Simulation summary

rhodium Σ19(331) boundary with N incorporated interstitially at position no. 1 by r²SCAN (our DFT code, on a learned potential's structure, grain ang: 15, mesh ang: 32, relaxed ang: 10) -> per-defect segregation energy -1.01 eV, GB energy 0.32 J/m²
oxygen on Nb(110), after 300 L of O2 at 250 K by kinetic Monte Carlo on the mean of r²SCAN and BEEF-vdW (remark: a bulk oxide is more stable) -> oxygen coverage θO 1 ML
the insertion of BCl into H3Si-Cl by CCSD(T) at the basis limit -> well depth of the reactant complex 5.64 kJ/mol, E(TS) − E(separated reactants) for insertion 31.41 kJ/mol, reaction energy ΔE -228.42 kJ/mol
Te migration at the Si(001)/SiO2 interface along O-Si⁴⁺-AlH (AlH replacing O, model B, site 30, Si-O-Si angles 153° and 157°) by r²SCAN (VASP, relaxed, force limit: 0.015) -> final-state energy relative to the initial state of the hop -2.10 eV
O_ads on Rh/Re(0001) capped with one monolayer of Mo by the mean of r²SCAN and BEEF-vdW -> adsorption energy E_ads of the O added between 1/2 and 1 ML -3.77 eV, energy change ΔE for reversing the order of the top two layers beneath an oxygen adlayer 0.77 eV/atom
a-Ti0.33(Si,Ge)0.67/Si0.5Ge0.5 contact sample 4 with interstitial P in the film (site 2, neighbors: 1 Ti, 3 Ge, 3 Si) by r2SCAN -> V_doped − V_undoped 4.55 Å3, post-dopant-removal residual energy 0.0016 eV, absolute residual ΔV after dopant removal 0.11 Å3
As migration along the Si¹⁺–Si²⁺–O path at the Si(110)/SiO2 interface under -1.2% strain (model C, entry 38, Si–Si bond length 2.36 Å, Si–O–Si angle 139°) by PET-MAD (a learned potential) -> final-state energy relative to the initial state of the hop 0.460 eV
Si hopping along Si⁰-Si³⁺-O at a Si(110)/SiO2 interface, model H (entry 17: Si-Si 2.34 Å, Si-O-Si 129°) at -3.0% strain by HSE06 -> energy of formation relative to the atom in the silicon crystal 4.04 eV, final-state energy relative to the initial state of the hop -0.350 eV, migration energy barrier 2.14 eV
Si-site Sb at the junction of amorphous Ti0.50(Si,Ge)0.50 with Si0.5Ge0.5 (sample no. 7, layer 3, site no. 1, local environment: 3 Ge, 1 Si) by r²SCAN (VASP, relaxed) -> impurity segregation energy from the bulk -0.52 eV, ΔΦBn -0.862 eV, V_doped − V_undoped 8.99 Å3
Σ11(113) GB in Cu with interstitial O at site 1 by r²SCAN (CP2K, on a learned potential's structure, mesh ang: 28, transmission mesh ang: 130) -> resistance-area product 1.734 fΩ m²
O hopping along O-Si⁴⁺-O in amorphous SiO2, model B (around 1: Si-O-Si 117° and 130°) by HSE06 -> final-state energy relative to the initial state of the hop -0.08 eV
oxygen on Pt_ML/Ir(111) exposed to 100 L O2 at 300 K by the mean of r²SCAN and BEEF-vdW -> chemisorption energy of the last oxygen atoms added -0.64 eV, average adsorption energy E_ads per oxygen adatom -0.57 eV
Li hopping along O-Si⁴⁺-O at a Si(001)/SiO2 interface, model B (around 30: Si-O-Si 153° and 157°) at +1.0% strain with charge +1 by HSE06 (CP2K, on a learned potential's structure) -> migration energy barrier 0.3 eV
oxygen on a monolayer of Co on Co on Cu(111) by the mean of r²SCAN and BEEF-vdW -> ΔE_ads(O, θ = 1/4 ML) -2.64 eV, Φ(1/4 ML) − Φ(clean) 0.59 eV, energy change ΔE for reversing the order of the top two layers beneath an oxygen adlayer 0.00 eV/atom
H hopping along O-Si⁴⁺-O at a Si(001)/SiO2 interface, model B (around 12: Si-O-Si 138° and 133°) by HSE06 (VASP, on relaxed structures, force limit: 0.028) -> final-state energy relative to the initial state of the hop -0.270 eV
oxygen on Pt_ML/Ru(0001) exposed to 1000 L O2 at 250 K by kinetic Monte Carlo on r²SCAN (VASP) -> oxygen coverage θO 0.00 ML
oxygen on Ru(0001), after 1.5 L of O2 at 200 K by the mean of r²SCAN and BEEF-vdW -> chemisorption energy of the last oxygen atoms added -2.26 eV, average adsorption energy E_ads per oxygen adatom -2.57 eV
Ru (10-11) grain boundary with C segregated to interstitial sites 1 and 3 by PET-MAD (a learned potential) -> per-defect segregation energy -0.24 eV, GB energy -0.18 J/m², excess volume Vex 1.01 angstrom
Sb for Si in plane 5 (site 1, with 4 Si as neighbours) at a contact of amorphous Ti0.50Si0.50 on Si, sample 14 by r²SCAN (our DFT code, unrelaxed, k points: 4, spin orbit: False) -> impurity segregation energy from the bulk -0.01 eV, ΔΦBn -0.785 eV
F atom diffusing along Si⁰–Si²⁺–O at the interface of SiO2 with (001)-oriented Si (model A, entry no. 22, Si–Si length 2.38 Å, Si–O–Si angle 139°) by HSE06 (CP2K, on relaxed structures, arrangements: 3) -> energy of formation relative to the atom in the silicon crystal -1.19 eV
P substituting for Si in plane 5 (site 1, 4 Si neighbors) at the a-Ti0.33Si0.67/Si interface, sample 1 by r²SCAN (VASP, relaxed, k points: 4) -> impurity segregation energy from the bulk -0.38 eV, ΔΦBn -0.988 eV, V_doped − V_undoped -1.53 Å3
adsorbed oxygen on a single-layer Pd skin on Os(0001) by RPA (GPAW, free layers: 2, layers: 4) -> adsorption energy E_ads of the O added between 1/2 and 1 ML 0.91 eV
Si-site C at the junction of amorphous Ti0.62(Si,Ge)0.38 with Si0.5Ge0.5 (sample no. 1, layer 3, site no. 1, local environment: 2 Ge, 2 Si) by r2SCAN -> V_doped − V_undoped -15.4 Å3, post-dopant-removal residual energy 0.00056 eV, absolute residual ΔV after dopant removal 0.16 Å3
Σ = 19 (116) tungsten grain boundary with a substitutional sulfur solute on the expanded site by r2SCAN -> per-defect segregation energy -3.03 eV, excess volume Vex 0.972 angstrom